Q: What does G0W0 from r2SCAN (with r2SCAN's spin-orbit coupling added) give for LaGaTe2 in P21/m?
A: The theoretical direct QP gap (G₀W₀+SOC) is 1.72 eV and the theoretical G0W0+SOC direct–fundamental gap difference is 0.07 eV.

Task: estimate the DFT (r2SCAN) result for SrPt5Si2 in Immm.
Answer: magnetic moment per atom 0.00 μB/atom

Q: What does r2SCAN+rVV10 give for the (1 0 0) surface of Gd3BiO3 in C2/m?
A: The surface energy is 0.89 J/m².

Q: What does DFT (r2SCAN) give for HfMo2 in P63/mmc?
A: The magnetic moment per atom is 0.00 μB/atom.

Task: estimate the DFT (r2SCAN) result for thallium hexafluorogermanate in P-3m1.
Answer: theoretical E_g 5.31 eV

Q: What does r2SCAN+rVV10 give for In2SnSe in P-3m1?
A: The V/N is 30.1 Å^3/atom.

Task: estimate the DFT (r2SCAN) result for the (1 1 1) surface of Rh13Pt3 in Amm2.
Answer: O adsorption energy (r2SCAN) 0.10 eV, energy of adsorption of CO (r²SCAN meta-GGA) -2.25 eV and difference in adsorption energy (O minus CO) at the r2SCAN level 2.345 eV

Task: estimate the DFT (r2SCAN) result for La3B2N3 in P2/m.
Answer: ΔE_f -1.32 eV atom⁻¹

Q: What does DFT (r2SCAN) give for BaPt2Al5 in Immm?
A: The bulk elastic modulus is 76 GPa.

Task: estimate the hybrid DFT (HSE06) result for La8Ga7CrO24 in P-1.
Answer: theoretical E_g 5.03 eV

Task: estimate the DD-r2SCANH with spin-orbit coupling result for MgHgSeS in R3m.
Answer: theoretical E_g 1.43 eV

Task: estimate the DFT (r2SCAN) result for FeCoAl in P3m1.
Answer: largest atomic magnetic moment 2.81 Bohr magnetons, magnetization 1.11 T, abs((N_↑ − N_↓)/(N_↑ + N_↓)) at E_F 38 % and energy of the lowest non-ferromagnetic order relative to the ferromagnetic state 11 meV per magnetic atom

Q: What does r2SCAN+rVV10 give for BiCoO(AsO4) in P-1?
A: The magnetic moment per atom is 0.00 μB/atom.

Task: estimate the DFT (r2SCAN) result for CdGa4Sb4Te in R3m.
Answer: elastic shear modulus 29 GPa and Young's modulus 73 GPa

Task: estimate the r2SCAN+rVV10 result for γ-molybdenum monocarbide.
Answer: elongation ratio of the Wulff shape 1.17, particle flatness (Wulff model) 1, area fraction of the dominant facet family in the Wulff shape 32 %, area-weighted mean surface energy from the Wulff construction 3.90 J/m², nanoparticle formation energy (size 5 nm) 0.126 eV atom⁻¹ and particle sphericity from the Wulff construction 0.96

Task: estimate the HSE06+D3 result for Al2SbP in I-42d.
Answer: V/N 23.6 Å^3/atom

Task: estimate the r2SCAN+rVV10 result for Pd3Se4 in R-3m.
Answer: ΔE_f -0.29 eV atom⁻¹

Q: What does DFT (r2SCAN) give for a neutral vacant O site (Vac_O) in ZrTi2O in Cc (O-rich growth conditions)?
A: The energy of formation is 6.06 eV.

Task: estimate the r2SCAN+rVV10 result for NiAuIn2 in P-3m1.
Answer: V/N 19.4 Å^3/atom

Q: What does hybrid DFT (HSE06) give for CuPt-ordered InGaP2?
A: The magnetic moment per atom is 0.00 μB/atom.

Q: What does DFT (r2SCAN) give for the (1 1 1) surface of ScMnPt6 in P4/mmm?
A: The surface energy is 2.03 J/m².

Q: What does r2SCAN+rVV10 give for ScZr7N8 in C2/m?
A: The area-weighted mean surface energy from the Wulff construction is 1.86 J/m², the particle flatness (Wulff model) is 1, the elongation ratio of the Wulff shape is 1, the particle sphericity from the Wulff construction is 0.81 and the nanoparticle formation energy (size 5 nm) is -1.858 eV atom⁻¹.

Task: estimate the RPBE result for the (010) surface of Ba3Pd2Bi3 in Cmcm (remark: relaxed again to a volume 8% larger than its try's).
Answer: adsorption energy of atomic oxygen at the GGA-RPBE level -0.20 eV, DFT-RPBE CO adsorption energy -0.54 eV and energy of adsorption of O minus that of CO using the Hammer–Hansen–Nørskov revised PBE (RPBE) functional 0.34 eV

Q: What does DFT (r2SCAN) give for YPd6Si4 in P-6m2?
A: The ΔE_f is -0.80 eV atom⁻¹.